[WC] intermetallic VW3 (space group Cmmm, #65), (010) surface plane, 6.7 Å film (remark: doubtful: it includes the strain energy of another functional's geometry): surface energy = 3.51 J m-2
[DFT (PBE)] CHfNNb (space group R3m, #160), (11-20) surface plane, 6.3 Å film (remark: doubtful: it includes the strain energy of another functional's geometry): surface energy = 2.97 J m-2